Formula	Symmetry	Theory	Remark	Result
La₂Te₅O₁₃	P1̄, no. 2	r2SCAN+rVV10	-	valence band DOS mass 4.4 m0; 300 K effective density of valence-band states NV 2.3e+20 cm^-3; VB1–VB2 splitting 0.06 eV
Y3Ir2Sn3	Cmcm	DFT (r2SCAN)	-	reflection dip wavelength λ_dip 580 nm; reflectivity at the dip wavelength 40 %
Bi₃SCl₇	P3m1, no. 156	r2SCAN+rVV10	-	in-plane electron effective mass m*ab 0.40 m0; electron effective mass me* along the c direction 7.8 m0
LaAsO	P21/m	DFT (r2SCAN)	-	elastic modulus c46 1.7 GPa
Ba2LaAg6	P6/mmm	DFT (r2SCAN)	metallic, and in good metals electrons carry most of the heat	K/μ 3.01; longitudinal elastic wave velocity (vl) 2.94 km s⁻¹; transverse speed of sound 1.41 km s⁻¹; average elastic wave velocity vm 1.59 km s⁻¹; ΘD 156 K; minimum lattice thermal conductivity κ_min 0.35 W m-1 K-1
K₂Ca(SO₄)₂	R3̄m, no. 166	hybrid DFT (HSE06)	-	calculated Eg (direct) 7.93 eV; calculated E_gap with SO coupling 7.93 eV
Ba₂Zn₃InGa₄	P4̄m2, no. 115	DFT (r2SCAN)	-	density of states at the Fermi level 0.36 per eV per atom
TiIrCuZn	I-4m2	DFT (r2SCAN)	-	calculated energy gap 0.00 eV
Co₅Ni₄	I4/mmm, no. 139	DFT (r2SCAN)	-	interband contribution to ε2 at 3 eV 16; interband contribution to ε2 at 5 eV 4.0
Sr₂CaRh₃O₈	R3m, no. 160	DFT (r2SCAN)	-	shortest Rh–O bond length 2.01 Å; shortest Ca–O bond length 2.19 Å; shortest Sr–O bond length 2.29 Å
YPdPtIn	P3̄m1, no. 164	DFT (r2SCAN)	-	width of the photon-energy range with hyperbolic dispersion 0.00 eV; average interband contribution to Im(ε) in the 800–2500 nm range 34
BaPdPtAl₅	Imm2, no. 44	DFT (r2SCAN)	-	elastic modulus c11 154 GPa; elastic modulus c12 54.5 GPa; elastic modulus c13 29.3 GPa; elastic modulus c22 163 GPa; elastic modulus c23 45.3 GPa; elastic modulus c33 110 GPa